Simulation summary

According to r2SCAN+rVV10//rev-vdW-DF2, the reaction Ni(PF3)4(g) + SiHCl3(g) + H2(g) → NiSi(s) + 4 PF3(g) + 3 HCl(g) (remark: this method missed its lab check, putting depositions too far uphill) has a reaction free energy with each gas at 1 bar (200 °C) of 0.81 eV, a reaction free energy with each gas at 1 bar (300 °C) of 0.20 eV and a reaction free energy with each gas at 1 bar (400 °C) of -0.41 eV.
According to optB88-vdW//rev-vdW-DF2, the reaction 1/2 [RhCl(PF3)2]2(g) → Rh(s) + 2 PF3(g) + 1/2 Cl2(g) (remark: this method missed its lab check, putting depositions too far uphill) has a reaction free energy with each gas at 1 bar (300 °C) of -0.02 eV.